formula; space group; system; theory; remark; result; experimental value
MnP-type WP; Pnma; (001) surface, 9.3 Å film; vdW-DF-cx; doubtful: it includes the strain energy of another functional's geometry; surface energy 2.7 J/m2; -
monoclinic Pd5Cu2(100); #12; film thickness 10.9 Å; MEAM (force field); -; surface energy 1.3 J/m2; -
CaCl2-type titania; #58; In_Ti defect, -1.2% (100) epitaxial strain, dopant fraction 1/8; DFT (PBEsol); -; "lattice constant a 4.539 Å; lattice constant b 4.769 Å; lattice constant c 2.907 Å; mean distance from the doped site to its 6 nearest neighbours 2.110 Å; change in volume per atom 2.236 %"; -
orthorhombic ordered CuIn0.5Ga0.5O2; #51; neutral Li_i defect, supercell size: 32 atoms; PBEsol+D3; -; "calculated widest gap near the Fermi level 0.275 eV; calculated gap between filled and empty levels 0.000 eV"; -
monoclinic ordered Ge1.5Si1.5N4; #9; C_N defect (site 1 of 8), substituted fraction x = 1/16; r2SCAN meta-GGA; -; "net spin moment of the cell 1 μB; largest spin moment on one atom 0.467 μB"; -
tetragonal rutile stannic oxide(001); -; film thickness 4.8 Å; PW91; -; electron affinity 5.7 eV; SnO2 (P42/mnm): electron affinity = 4.8 eV
cubic YAuCu4; #216; -; DFT (PBE); -; lattice constant a 7.147 Å; -
orthorhombic calcium magnesium silicide(010); #62; film thickness 8.8 Å; DFT (PBEsol); -; "mean distance to the nearest neighbour 2.762 Å; distance between the film's outermost nuclei 6.753 Å; shortest distance between two atoms 2.620 Å"; -
trigonal ordered In0.5Ga0.5As0.5Sb0.5; #156; -; DFT-LDA; -; density of states within about 0.2 eV of the Fermi level 0.121 states/eV per atom; -
HfTiSi2; Pmc21; -; SevenNet-0 (machine-learned potential); -; volume 16 Å³/atom; -
cubic zinc(II) oxide; #216; -; DFT (PBE); -; lattice constant a 4.625 Å; a = 4.47 Å (zinc-blende)
monoclinic RbK5Cl6(010); #12; film thickness 13.4 Å; HSE06@PBE; -; calculated smallest direct gap 5.658 eV; -
orthorhombic HfSn3O8; #21; N_O defect (site 3 of 3), doped with 12.5% nitrogen; B3LYP; -; "calculated widest gap near the Fermi level 3.136 eV; calculated gap between filled and empty levels 3.136 eV; net spin moment of the cell 1 μB; largest spin moment on one atom 0.626 μB"; -
trigonal ordered Mg0.5Zn0.5Se(11-20); #156; film thickness 4.1 Å; DFT (PBEsol); -; ionization potential 6.3 eV; -
trigonal MgHg2S2Se(11-20); #156; film thickness 6.4 Å; DFT (PBE); -; surface energy 0.3 J/m2; -
rhombohedral MnBiSbTe4; #160; -; r2SCAN meta-GGA; -; magnetic moment 0.7 μB/atom; -
cubic Sn3Ge4C; #215; -; PET-MAD-S 1.6 (machine-learned potential); -; formation energy 0.4 eV/atom; -
rhombohedral ordered Na0.5Li1.5SbNbO6; #146; -; DFT (PBE); doubtful: the cell and its end members may not have kept one structure; energy of mixing from Li2SbNbO6 and Na2SbNbO6 in the R3 structure 17.52 meV/atom; -
monoclinic ordered MgSe0.75Te0.25(010); #8; film thickness 8.6 Å; HSE06+D3(BJ); -; calculated smallest direct gap 3.551 eV; -
rhombohedral ordered SnS0.5Se0.5(11-20); #166; film thickness 8.3 Å; HSE06@PBE; -; electron affinity 3.6 eV; -
orthorhombic Sr3Fe2O5(010); #71; film thickness 5.7 Å; HSE06 hybrid DFT; -; magnetic moment 0.7 μB/atom; -
rhombohedral Sn4As3; #166; -; DFT-LDA; doubtful; density of states within about 0.2 eV of the Fermi level 0.365 states/eV per atom; -
rhombohedral indium zinc sulfide; #160; -; PBE+D3(BJ); -; "lattice constant a 3.884 Å; lattice constant c 36.50 Å"; a = 3.85, c = 37.1 Å (In2ZnS4 type, rhombohedral (hR7))
gallium(III) arsenide(110); -; film thickness 4.1 Å; r2SCAN meta-GGA; -; electron affinity 3.7 eV; electron affinity = 4.07 eV (single crystal, (110) face, photoelectric threshold minus gap)